First-principles data

## BiSbSeTe2, 2D slab
PBE0@PBE results
E_vac − E_CBM: 4.1 eV

## MoTe2, sheet, +1% biaxial strain in its plane
DFT-PBE results
E_vac − E_CBM: 3.9 eV

## MoS2, sheet
DFT (LDA) results
E_vac − E_CBM: 4.3 eV

## GaCl3, 2D slab
PW91 results
E_vac − E_CBM: 4.1 eV